Simulation summary

compound, system, method, remark, result
"W(110)-(2×1)-O (θ = 1/2, 3-fold hollow sites)", "surface W atom (bonded to O and 10 W, and to N of the adsorbate; 1.0 Å below the adsorbate-free surface's top heavy atom) beside the adsorbed product of the step SiH3(NiPr2) → SiH3* + NiPr2*, coverage 0.88 per nm²", r2SCAN ΔSCF on r2SCAN+rVV10 geometries, "its lab check passed, but had no case like this; the product may have lower forms", "E_B(W 4f7/2) (E_F = 0, calibrated to one experimental line) 31.73 eV; W 4f7/2 CLS relative to the substrate component 0.34 eV; W 4f7/2 CLS in the initial-state approximation, relative to the substrate peak 0.44 eV; W 4f7/2 XPS shift due to final-state effects, measured from the substrate's own peak -0.10 eV"
W(001)/Hf0.5Zr0.5O2 (orthorhombic)/W(001) + 6.0 O/nm², W atom (bonded to 2 O at 2.08 to 2.11 Å and 8 W at 2.74 to 3.40 Å; 2.4 Å from the defect's centre; in the electrode's outer plane that the polarization points towards) at an O vacancy (2.1 Å into the orthorhombic Hf0.5Zr0.5O2 from the electrode's outer plane that the polarization points towards) in a stack, r2SCAN ΔSCF, "atoms' shifts narrowly missed their lab check; one small model of the interface; the stack has a lower, rebuilt form", "W 4f7/2 core-electron binding energy (CEBE) from the Fermi level, with one-line calibration to experiment 31.39 eV; W 4f XPS chemical shift from the mean line of the electrode interior in the defect-free stack 0.41 eV"
bare Co(0001), "W atom (bonded to 6 C, and to 2 Co of the surface) of intact adsorbed W(CO)6, coverage 1.19 per nm²", RPBE ΔSCF on r2SCAN+rVV10 geometries, "its lab check passed, but had no case like this; its calibration, in a metal, may not carry over; at best metastable, as a reacted form is lower; less sure for a transition metal in a compound", "E_B(W 4f7/2) (E_F = 0, calibrated to one experimental line) 31.16 eV"
bare (111)-oriented aluminum surface, "W atom (in C5O5W; bonded to 5 C, and to 3 Al of the surface) of the adsorbed product of the step W(CO)6 → W(CO)5* + CO*, coverage 0.91 per nm²", r2SCAN ΔSCF on r2SCAN+rVV10 geometries, "its lab check passed, but had no case like this; its calibration, in a metal, may not carry over; the product may have lower forms; less sure for a transition metal in a compound", "E_B(W 4f7/2) (E_F = 0, calibrated to one experimental line) 31.73 eV"
unpassivated silicon (100) in the p(2×2) tilted-dimer structure, "W atom (in Cl3W; bonded to 3 Cl, and to 4 Si of the surface) of reacted WCl5 (split into Cl3W (on Si) and 2 × Cl (on Si)), coverage 0.85 per nm²", r2SCAN ΔSCF on r2SCAN+rVV10 geometries, "its lab check passed, but had no case like this; its calibration, in a metal, may not carry over; other products may be lower; less sure, as electrons probably drifted into a level that the hole pulls down; about the mean of a spin-split line; less sure for a transition metal in a compound", "W 4f7/2 BE (vs. E_vac of the adsorbate-free surface, one-point calibration to experiment) 37.54 eV"